DFT results

According to r²SCAN, CrN in Immm, #71 has a paramagnetic Curie–Weiss temperature of -935 K.
At the r²SCAN level, RuAg3Cl8 in C222, #21 shows a paramagnetic Curie–Weiss temperature of 9.1 K.
According to r²SCAN, Fe4O5F3 in P-1, #2 has a paramagnetic Curie–Weiss temperature of -1040 K.
According to r²SCAN, In2Fe2O7 in Fd-3m, #227 has a paramagnetic Curie–Weiss temperature of -301 K.
According to r²SCAN+U, PbCdEu in P6_3mc, #186 has a paramagnetic Curie–Weiss temperature of -17 K.